First-principles data

crystal & space group & system & method & result & observed \\
\hline
α-germanium(II) selenide & Pnma & freestanding sheet, number of layers: 2 & rev-vdW-DF2 & avg. NN distance r_NN 2.554 Å; out-of-plane distance between the outermost atoms 8.121 Å; average spacing between adjacent layers 5.545 Å & - \\
tetragonal As2 P2 Zn4 Zr1 & P4/mmm & substitutional Ge on the As site (GeAs) (8-fold site), Ge doping level: 12.5% & DFT (PBE) & electronic density of states near the Fermi level (within about 0.4 eV) 0.190 states/eV per atom & - \\
chalcopyrite CGSe(110) & - & d_slab = 6.0 Å & rev-vdW-DF2 & E_vac − E_CBM 4.55 eV & CuGaSe2 (I-42d): electron affinity 4 eV \\
Li8S3O & Pm-3m & - & DFT (PBEsol) & maximum zone-centre phonon frequency ω_max of the modelled cell 575.0 cm-1 & - \\